compound	symmetry	theory	remark	result	experimental value
orthorhombic Ag6LaZn6	Immm	r2SCAN	-	absorption of a small sphere in water (400 to 700 nm) 22 μm²/μm³; absorption of a small sphere in water (700 to 1350 nm) 3.0 μm²/μm³	-
tetragonal IrNi4Pt5	P4/mmm	r2SCAN	-	energy of formation -0.07 eV per atom	-
orthorhombic Mo5VW6	Immm	r2SCAN	metallic, and in good metals electrons carry most of the heat	bulk over shear modulus 2.08; longitudinal sound speed 5.73 km/s; transverse sound speed 3.10 km/s; mean sound speed 3.46 km/s; Debye temperature 413 K; minimum lattice thermal conductivity 1.1 W/(m K)	-
tetragonal GaIrPdSnSr	P4/nmm	r2SCAN	-	volume 21.1 Å³ per atom	-
tetragonal Ag2Ge2Nd	I4/mmm	r2SCAN	-	permittivity at 633 nm (ε1) -0.46; permittivity at 633 nm (ε2) 14	-
rhombohedral C2NU4	R-3m	r2SCAN	-	states at the Fermi level 1.11 per eV per atom	-
rhombohedral Cl12FeSc7	R-3	r2SCAN	-	electron density of states mass 8.8 m_e; effective density of conduction states at 300 K 6.5e+20 per cm³; distance to the next conduction band of its spin 0.00 eV; hole mass 3.2 m_e; hole density of states mass 3.8 m_e; effective density of valence states at 300 K 1.9e+20 per cm³	-
cubic CLa6Sn2	Fm-3m	r2SCAN	-	net moment 0.00 μB per atom	-
cubic Al2BNi6	Fm-3m	r2SCAN	-	electrons per atom (filled shells, Ni 3d) 8.9; band centre from the Fermi level (filled shells, Ni 3d) -2.46 eV; electrons per atom (filled shells, Al 3p) 2.4; band centre from the Fermi level (filled shells, Al 3p) -4.44 eV; electrons per atom (filled shells, B 2p) 2.7; band centre from the Fermi level (filled shells, B 2p) -5.40 eV	-
monoclinic PtTe12V5	Cm	r²SCAN+rVV10	-	magnetisation 0.19 T; spin polarisation at Fermi level 36 %	-
monoclinic IrMg3Y	P2_1/m	r2SCAN	-	unscreened plasma energy of free electrons 3.99 eV; least unscreened plasma energy over polarisations 3.54 eV; lowest plasmon 10.41 eV; plasmonic quality −ε1/ε2 at 633 nm 0.50; sunlight absorbed by an opaque piece 35 %; daylight through a 10 nm film 30 %	-
orthorhombic AuVZn	Cmcm	r2SCAN	-	volume 15.1 Å³ per atom	-
triclinic Ba2NpO6U	P-1	r²SCAN+U	-	electron mass (at 3° from [1−10]) 1.6 m_e; electron mass (at 8° from [110]) 1.7 m_e; electron mass (at 9° from the normal to the ab plane) 2.1 m_e	-
orthorhombic In4NiRhSc2	Amm2	r2SCAN	-	states at the Fermi level 0.54 per eV per atom	-
monoclinic C17H13CuN3O6	C2	HSE06	-	calculated band gap 3.51 eV	-
tetragonal AgIn3La4	P4/mmm	r2SCAN	-	plasma frequency 3.23 eV; rms Fermi velocity 4.11 ×10⁵ m/s; resistivity times mean free path 23.1 ×10⁻¹⁶ Ω m²; lowest plasma frequency 3.22 eV; highest plasma frequency 3.23 eV; resistivity times mean free path along best axis 22.3 ×10⁻¹⁶ Ω m²	-
hexagonal Cu2ScZn9	P6/mmm	r2SCAN	-	site moments (Sc) 0.15 μB	-
orthorhombic AlHf2Ir2	Immm	r2SCAN	-	unscreened plasma energy of free electrons 4.46 eV; least unscreened plasma energy over polarisations 3.13 eV; lowest plasmon 18.42 eV; plasmonic quality −ε1/ε2 at 633 nm 0.15; sunlight absorbed by an opaque piece 45 %; daylight through a 10 nm film 41 %	-
monoclinic N2O5S3	P2_1/c	r²SCAN+rVV10	-	nearest neighbours (S–O) 1.41 Å; nearest neighbours (N–S) 1.54 Å	-
ThAu	Cmcm	r2SCAN	-	unscreened plasma energy of free electrons 3.99 eV; least unscreened plasma energy over polarisations 3.20 eV; lowest plasmon 13.66 eV; plasmonic quality −ε1/ε2 at 633 nm 0.36; sunlight absorbed by an opaque piece 38 %; daylight through a 10 nm film 26 %	-
TiPtCuIn	F-43m	r2SCAN	-	plasma frequency 2.38 eV; rms Fermi velocity 2.89 ×10⁵ m/s; resistivity times mean free path 26.5 ×10⁻¹⁶ Ω m²	-
orthorhombic HLiSe	Ama2	r²SCAN shifted to the HSE06 gap	-	refractive index at 589 nm (along a) 1.85; refractive index at 589 nm (along b) 1.89; refractive index at 589 nm (along c) 1.89	-
chalcopyrite zinc tin arsenide	I-42d	r²SCAN+rVV10	-	hole mass (in the ab plane) 0.36 m_e; hole mass (along c) 0.37 m_e	hole mass 0.35 m_e, hole mass 0.5 m_e (preliminary)
tetragonal Hf8Mg	I4/mmm	r2SCAN	-	states at Fermi level with spin-orbit coupling 0.78 per eV per atom; cohesive energy with spin-orbit coupling 5.47 eV/atom	-